Computed values

Calculations on a neutral Pt vacancy defect (VPt) in orthorhombic RhPtAl2 (Cmmm) (32-atom cell) with WC yield a density of states within about 0.4 eV of the Fermi level of 0.325 states/eV per atom.

Calculations on Bi replacing As (BiAs) in tetragonal Fe2Ni9As (P4/mmm) (1 in 4) with BEEF-vdW yield a density of states within about 0.4 eV of the Fermi level of 0.864 states/eV per atom, a spin polarisation near the Fermi level of -49.96 %, a net spin moment of the cell of 40.66 μB and a largest spin moment on one atom of 2.909 μB.

Calculations on a neutral Pd vacancy defect (VPd) (6-fold site) in tetragonal Pd5Se8 (I-4m2) (26-atom cell) with LAK yield a density of states within about 0.4 eV of the Fermi level of 0.435 states/eV per atom.

Calculations on NaLaFeWO6 (P21) with DFT-PBEsol yield a density of states within about 0.4 eV of the Fermi level of 0.254 states/eV per atom, a spin polarisation near the Fermi level of -99.51 % and a largest spin moment on one atom of 3.476 μB.

Calculations on a neutral Cu vacancy defect (VCu) in tetragonal Y3PdCu2 (P4/mmm) (24-atom cell) with DFT-PBEsol yield a density of states within about 0.4 eV of the Fermi level of 0.803 states/eV per atom.

With DFT-HSE06, we obtain for Hf2CrIn (P4/mmm) a density of states within about 0.4 eV of the Fermi level of 0.427 states/eV per atom.

With vdW-DF-cx, we obtain for monoclinic TcCl3 (C2/m) a density of states within about 0.4 eV of the Fermi level of 0.700 states/eV per atom.

Calculations on Ru replacing Mo (RuMo) in trigonal W2MoAl3N6 (P3m1) (1 in 4) with DFT-PBEsol (remark: doubtful: the cells may differ in a second way, such as a distortion that only some of them made, so their differences needn't come from the stated change) yield a density of states within about 0.4 eV of the Fermi level of 0.350 states/eV per atom, a net spin moment of the cell of 0.000 μB and a largest spin moment on one atom of 0.000 μB.